Calculated properties

Task: estimate the r²SCAN+rVV10 result for a free-standing (001) film of 3 cation layers cut from monoclinic (P21/c) ZrO2 (bare) (remark: not checked against measurements; it may have no barrier to the lower form; only metastable).
Answer: interlayer spacing between cation layers 1 and 2 (numbered from the surface with the higher vacuum level) 2.662 Å and interlayer spacing between cation layers 2 and 3 (numbered from the surface with the higher vacuum level) 2.636 Å

Q: What does r²SCAN+rVV10 give for a vacuum-separated HfO$_2$ (011) slab containing 8 cation planes and constructed from the non-centrosymmetric orthorhombic structure (space group Pca2_1) (polar axis c, at -1.5% biaxial strain, bare, faces named by its polarization as cut) (remark: not checked against measurements; the film left that phase as it relaxed, and what it became depends on the search)?
A: The interlayer separation Δz between cation planes 1 and 2 (plane 1 at the positive polar surface) is 1.176 Å, the interlayer separation Δz between cation planes 2 and 3 (plane 1 at the positive polar surface) is 2.492 Å, the interlayer separation Δz between cation planes 3 and 4 (plane 1 at the positive polar surface) is 1.311 Å, the interlayer separation Δz between cation planes 4 and 5 (plane 1 at the positive polar surface) is 2.402 Å, the interlayer separation Δz between cation planes 5 and 6 (plane 1 at the positive polar surface) is 1.311 Å and the interlayer separation Δz between cation planes 6 and 7 (plane 1 at the positive polar surface) is 2.492 Å.